Simulation summary

Na2SrIrO4 (I-4m2)
functional: DFT-HSE06
computed direct gap Eg^dir: 2.45 eV

C13H16AgBrN2 (P-1)
functional: DFT-HSE06
computed direct gap Eg^dir: 4.49 eV
computed band gap with SOC: 4.43 eV

P11 Tl3 (Cm, monoclinic)
functional: DFT-HSE06
computed direct gap Eg^dir: 1.17 eV
computed band gap with SOC: 0.72 eV
computed smallest direct gap including spin–orbit coupling (SOC): 1.04 eV

Li2Ca2US6 (C2/m)
functional: DFT-HSE06
computed direct gap Eg^dir: 2.37 eV
computed band gap with SOC: 2.24 eV
computed smallest direct gap including spin–orbit coupling (SOC): 2.25 eV